First-principles data

Calculations on the (001) surface of La2PtPd2 (space group Immm) (12.1 Å film) with DFT (LDA) yield a N(E) within ~0.2 eV of E$_{F}$ of 0.711 states/eV per atom.

With DFT-PBEsol, we obtain for the (1 1 0) face of Ba2 Mg1 Sr1 (space group P4mm) (15.0 Å thin film) a N(E) within ~0.2 eV of E$_{F}$ of 1.449 states/eV per atom.